compound, symmetry, method, remark, result
Nb2ZrC2, "C2/m, No. 12", r2SCAN, -, net magnetic moment μ 0.00 Bohr magnetons per atom
Ag31CuS8O32Te8, "R3, No. 146", r2SCAN, -, net magnetic moment μ 0.00 Bohr magnetons per atom
(101)-oriented Al2TeO6 surface, "P42/mnm, No. 136", "HSE06, as a correction to r2SCAN+rVV10", about 1.1 eV more on a face of like energy, ionization energy I from DFT-HSE06 8.22 eV; depth of the HSE06 conduction band minimum below the vacuum level 3.93 eV
SnCdAg2Te3S, "Cm, No. 8", HSE06, -, computed Eg^dir 0.66 eV
HoSeCl, "Pmmn, No. 59", rev-vdW-DF2, -, atomic volume 28.1 Å³/atom
Mg9Sb2Te6, "P-42m, No. 111", HSE06, -, computed band gap Eg 1.61 eV
Hf3Cu4O8, "R-3m, No. 166", r2SCAN, -, formation enthalpy -2.29 eV atom⁻¹
Ru3SeS5, "P212121, No. 19", DD-r2SCANH with spin-orbit coupling, -, "DD-r²SCANH direct–fundamental gap difference Eg,dir − Eg 0.07 eV"
Na3ScCl6, R-3, r2SCAN+rVV10, -, incompressibility 27 GPa
Pb8LiK7O12, "R3, No. 146", HSE06, -, computed Eg^dir 2.48 eV
Ir4Ba11O24, "I41/a, No. 88", r2SCAN, -, atomic volume 16.1 Å³/atom
LiZn5V5O21S, "P1, No. 1", r2SCANh, -, computed band gap Eg 3.75 eV